First-principles data

PET-OMat-S+D3(BJ) (machine-learned potential) predicts that fluorite-type BaF2 (uniaxial [001] strain of -2.4%) has a strain-induced change in total energy of 2.460 meV/atom and a uniaxial stress (tension positive) of -1.602 GPa.
PET-OMAD-S (machine-learned potential) predicts that zinc-blende CdS (F-43m) (biaxially strained by +1.5% in the (001) plane) has a strain-induced change in total energy of 1.491 meV/atom and a ⟨σ∥⟩ (tension positive) of 0.650 GPa.
EAM (force field) gives gamma TiAl (uniaxial [110] strain of -2.4%) a strain-induced change in total energy of 3.583 meV/atom and a uniaxial stress (tension positive) of -2.794 GPa.
MEAM (force field) predicts that beta-PdCu (biaxially strained by -1.2% in the (001) plane) has a strain-induced change in total energy of 0.370 meV/atom and a ⟨σ∥⟩ (tension positive) of -0.347 GPa.
Tersoff (force field) gives Ge2Si (I41/amd) (biaxially strained by +1% in the (001) plane) a strain-induced change in total energy of 2.053 meV/atom and a ⟨σ∥⟩ (tension positive) of 1.497 GPa.
LDA gives the titanium nickel silicide TiNiSi (F-43m) (uniaxial [001] strain of -1.2%) a strain-induced change in total energy of 1.567 meV/atom.
r2SCAN gives the copper oxide Cu2O (Pn-3m) (uniaxial [001] strain of +1.5%) a strain-induced change in total energy of 0.740 meV/atom and a uniaxial stress (tension positive) of 0.526 GPa.
PBE gives Zn2SSe (P3m1) ((0001) in-plane biaxial strain of +1.6%, no out-of-plane cell relaxation) a strain-induced change in total energy of 4.316 meV/atom and a ⟨σ∥⟩ (tension positive) of 2.255 GPa.
PET-OMAD-S+D3(BJ) (machine-learned potential) predicts that rock-salt NaF (Fm-3m) (+2% uniaxial strain along [111]) has a strain-induced change in total energy of 1.115 meV/atom and a uniaxial stress (tension positive) of 1.484 GPa.
LDA gives TiSi2C3 (P3m1) (biaxially strained by +1.5% in the (0001) plane) a strain-induced change in total energy of 7.242 meV/atom and a ⟨σ∥⟩ (tension positive) of 6.920 GPa.
PET-MAD-S 1.6 (machine-learned potential) predicts that CsO (Immm) (+2.4% biaxial strain in the (001) plane, other dimensions held) has a strain-induced change in total energy of 5.489 meV/atom and a ⟨σ∥⟩ (tension positive) of 1.285 GPa.
Tersoff (force field) gives wurtzite ZnO (P63mc) (+1% biaxial strain in the (0001) plane, other dimensions held) a strain-induced change in total energy of 2.369 meV/atom and a ⟨σ∥⟩ (tension positive) of 3.155 GPa.
PBE+D3 gives 2H-SnS2 (P-3m1) (+0.8% biaxial strain in the (0001) plane) a strain-induced change in total energy of 1.224 meV/atom and a ⟨σ∥⟩ (tension positive) of 1.017 GPa.
PBE+D3 predicts that zinc-blende BN (biaxially strained by -1.5% in the (001) plane) has a strain-induced change in total energy of 7.848 meV/atom and a ⟨σ∥⟩ (tension positive) of -14.07 GPa.
SevenNet-0 (machine-learned potential) gives GaAlP2 (P-4m2) (-2% biaxial strain in the (001) plane) a strain-induced change in total energy of 4.929 meV/atom and a ⟨σ∥⟩ (tension positive) of -1.935 GPa.
PBEsol predicts that SiGe (P-6m2) (-3.6% biaxial strain in the (10-10) plane, other dimensions held) has a strain-induced change in total energy of 38.44 meV/atom and a ⟨σ∥⟩ (tension positive) of -8.648 GPa.